Simulation summary

DFT (PBEsol) run on Ca-Si co-doped wurtzite AlN with 8.33% Ca and 8.33% Si on the cation sites, (0001)-oriented film at -1% biaxial strain, single Al₄₀Ca₄Si₄N₄₈ special quasirandom structure, lowest unconstrained polarization-switching path found for 48 formula units (remark: not checked against measurements) finished: activation barrier for ferroelectric switching = 79.5 meV per formula unit
PBEsol ΔSCF on HSE06 geometries run on SiO₂/4H-SiC (polar faces, model 2), C atom (bonded to 1 C at 1.69 Å and 4 Si at 1.78 to 1.88 Å; 1.7 Å from the defect's centre; 1.7 Å into the 4H-SiC from the interface at the Si face (0001) of 4H-SiC) at a C dangling bond (backed by three Si, a C adatom over a second-layer C) (charge +1; at the interface at the Si face (0001) of 4H-SiC) in a stack (remark: atoms' shifts narrowly missed their lab check; one small model of the interface) finished: C 1s CLS vs. the mean BE inside defect-free 4H-SiC = 0.87 eV, initial-state component of the C 1s binding-energy shift, referenced to the average peak position inside pristine 4H-SiC = 0.77 eV, final-state contribution to the C 1s core-level shift relative to the mean line inside defect-free 4H-SiC = 0.10 eV
transition-state theory on r²SCAN+rVV10 run on otherwise hydrogen-terminated 4H-SiC(0001) surface with steps one bilayer high, reaction Br* + H* → HBr(g) (recombinative desorption) at an atom of a step's edge and a top atom bonded to it (C-Br and Si-H), periodic surface cell, 2.62 nm² (remark: this method missed its lab check on barriers; a spin crossing wasn't calculated; a structure isn't fully relaxed; its electronic state is in doubt) finished: log10[k(1100 °C)/s⁻¹] = 6.2, log10[k(1350 °C)/s⁻¹] = 7.5, log10[k(1600 °C)/s⁻¹] = 8.4
r²SCAN+rVV10 run on polar orthorhombic (Pca21) ZrO2 with Sc on 3.12% of the cation sites and Nb on 3.12% of the cation sites, stress-free, one quasi-random Zr30ScNbO64 cell, uniform polarization reversal through the tetragonal structure (remark: not checked against measurements) finished: activation barrier for ferroelectric switching = 40.7 meV per formula unit, E_reversed − E_initial (dopants fixed in place) = -0.3 meV per formula unit, P_sp (half the switching charge along c) = 53.7 μC/cm²